{"formula": "Zn6S5Se", "sg": "P3m1", "case": "-2% biaxial strain in the (0001) plane", "xc": "PBEsol", "lattice constant a [Å]": 3.738, "lattice constant c [Å]": 18.99, "density [g/cm³]": 4.565, "mean distance to the nearest neighbour [Å]": 2.308, "shortest distance from Se to its first shell of neighbours [Å]": 2.372, "longest distance from Se to its first shell of neighbours [Å]": 2.427}
{"formula": "hexagonal Pt2 Zn3", "sg": "P63/mmc", "xc": "PET-OMat-S (machine-learned potential)", "bulk modulus [GPa]": 106}
{"formula": "rhombohedral rubidium germanium iodide", "xc": "r2SCAN", "formation energy [eV/atom]": -1.0}
{"formula": "L12 MnZn3", "sg": "Pm-3m", "xc": "PBE+SOC", "remark": "not the ground state", "magnetic moment [μB/atom]": 0.6}